- MgZnSe2 in P-4m2, Hf on Mg's site, an ordered alloy: r²SCAN+rVV10 Bader charge on Hf for defect charge state q = +2 2.07 e, Bader charge on Hf for defect charge state q = +1 1.77 e, Bader charge on Hf for defect charge state q = 0 1.90 e
- amorphous SiO2 with 4.1 OH per nm², O atom (in CH3O3S; bonded to S; one of 2 alike) of the adsorbed product of the step OH* + MeSO3H → O3SMe* + H2O, coverage 0.69 per nm²: HSE06 ΔSCF on r²SCAN+rVV10 geometries (remark: not checked against measurements; one small patch, and a learned potential made the glass; the surface is metastable, as it has a lower form; the product may have lower forms) core-level shift (CLS) of O 1s with respect to O bound to S in the free methanesulfonic acid molecule -0.22 eV